{"formula": "AsCsH2", "sg": "Cm", "case": "neutral point defect V_As, 48 atoms per supercell", "xc": "DFT (r2SCAN)", "remark": "doubtful: the moment doesn't fit the electron count, so bands are partly filled on this k-mesh", "net magnetic moment of the simulation cell (spin only) [μB]": 0.749, "largest atomic spin magnetic moment [μB]": 0.024}
{"formula": "RaCrS2", "sg": "P4/nmm", "case": "As substituting for S (6-fold site), 1 in 16", "xc": "hybrid DFT (HSE06)", "net magnetic moment of the simulation cell (spin only) [μB]": 31, "largest atomic spin magnetic moment [μB]": 3.444}